Computed values

hexagonal NbMo2N3 (P-6m2) by r2SCAN => calculated VBM–CBM gap 0.00 eV
rhombohedral AlBNAs (R3m) by LDA => calculated E_g^dir 0.636 eV
w-aluminium nitride, uniaxial [11-20] strain of +3% by PBEsol => wavenumber of the lowest-lying optical phonon at the Brillouin zone centre (negative if imaginary) 235.1 cm^-1, mean high-frequency relative permittivity 4.600, static refractive index n(0) averaged over directions 2.145; vs experiment: unstrained AlN (P63mc): electronic permittivity = 4.6, refractive index = 2.15 (infrared)
InGa4Sb5 (Imm2) by PBE => V/N 31.3 Å³ per atom